Simulation summary

| formula | case | theory | mean Ir-Ir anchoring bond length, pre-kick [angstrom] | QTAIM charge of the kicked Ir atom prior to the kick [e] | average Bader charge on the bonded Ir neighbours prior to recoil [e] |
|---|---|---|---|---|---|
| bare Ir(111) surface | recoil ejection of Ir from the surface, recoil at 25° to the outward surface normal, random open azimuth, outermost Ir with 9 Ir-Ir bonds to the surface, 0.76 nm² periodic cell, 0 K | DFT-r2SCAN | 2.70 | -0.06 | -0.02 |